Calculated properties

Compound	Case	Method	Remark	Result
monoclinic hafnium oxide	sulfur–sulfur defect pair (S_O–S_O), charge +1, spin 1/2, on the O site with 3 Hf at a mean 2.08 Å and the O site with 3 Hf at a mean 2.08 Å, about C1 symmetry, nucleus: O with 4 Hf at 2.08 to 2.27 Å, 6.97 Å from the atom with the most spin	DD-PBE0 on HSE06 geometries	this charge is never the stable one	isotropic ¹⁷O hyperfine coupling a -6.19 MHz; axial ¹⁷O hyperfine coupling b (A∥ = a + 2b) -1.54 MHz; quadrupole coupling eQVzz/h of ¹⁷O 0.83 MHz; net spin on the atom (in its Voronoi cell) 0.009 electrons
Mg-doped BP (F-43m, 6.7×10²⁰ cm⁻³, 1.56% of B sites substituted)	periodic array of neutral dopants, at the undoped r2SCAN lattice, no spin-orbit coupling	TASK on r²SCAN geometries	not checked against measurements; its carriers are neither clearly free nor bound; the valence band edge is ill-defined	shift on doping of the lowest level into which the valence band edge splits -0.515 eV; spectral weight of the lowest level into which the valence band edge splits 27 %; shift on doping of the second-lowest level into which the valence band edge splits 0.249 eV; spectral weight of the second-lowest level into which the valence band edge splits 70 %